DFT results

| Crystal | Symmetry | Case | Functional | Remark | Lowest principal value of the elastic dipole tensor for q = +1, E_F = E_VBM (positive = expansive) [eV] | Middle eigenvalue of the elastic dipole tensor, charge state +1, E_F at the valence band maximum (positive for lattice expansion) [eV] | Highest elastic dipole principal value for the defect with charge +1, Fermi level at the top of the valence band (expansion positive) [eV] |
|---|---|---|---|---|---|---|---|
| HfO2 | Pca21 | Si on Hf's site next to interstitial O, in its lowest form at each charge | r2SCAN | the supercell may bias an open shell's anisotropy; not checked against measurements | -0.4 | 3.3 | 16.9 |